Q: What does LAK on r2SCAN geometries give for a Ga atom (bonded to 5 O; 2.78 Å from the defect) at interstitial H (charge -1; as H on metal; nearest metals In at 1.9 Å, In at 2.0 Å, Ga at 2.8 Å, Ga at 3.0 Å and In at 3.3 Å) in amorphous In-Ga-Zn oxide (In:Ga:Zn = 2:2:1) (remark: such values missed their lab check; a learned potential made the glass; usually not the lowest form at this charge)?
A: The ⁷¹Ga C_Q is 14.1 MHz.

Task: estimate the rev-vdW-DF2//r2SCAN+rVV10 result for the reaction GaCl3(g) → GaCl2* + Cl* (dissociative adsorption) at the two atoms of one dimer (bare Ge and bare Ge) on otherwise H-terminated Si(001)-(2×1) (surface cell area 2.36 nm²) (remark: not checked against measurements).
Answer: E_rxn at the most stable site found (product vs. separated reactants) -1.95 eV

Q: What does DFT-r2SCAN give for interstitial O atom at a coherent twin interface on the (112) plane of Mo in Im-3m (remark: not checked against measurements; the reference site may not be converged; may not be converged with the cell's size)?
A: The minimum segregation energy over the fault sites (E_seg < 0 when bound) is -1.497 eV.

Q: What does DFT-HSE06 give for W in an interstitial position (W_i) in B-Ta2O5?
A: The closest tungsten–oxygen distance, charge state +6 is 1.81 angstrom, the closest tungsten–oxygen distance, charge state +5 is 1.82 angstrom, the closest tungsten–oxygen distance, charge state +4 is 1.83 angstrom, the closest tungsten–oxygen distance, charge state +2 is 1.98 angstrom, the closest tungsten–oxygen distance, charge state +1 is 2.04 angstrom and the closest tungsten–oxygen distance, charge state 0 is 2.07 angstrom.